Q: What does r2SCAN+rVV10 give for N2O adsorbed on bare Cu(100) (coverage 0.99 per nm², intact) (remark: at best metastable, as a reacted form is lower in r2SCAN+rVV10)?
A: The shortest bond from adsorbate N to surface Cu is 1.90 Å, the shortest bond from adsorbate O to surface Cu is 1.93 Å, the largest change in N-O bond length on adsorption is 0.143 Å and the largest change in N-N bond length on adsorption is 0.135 Å.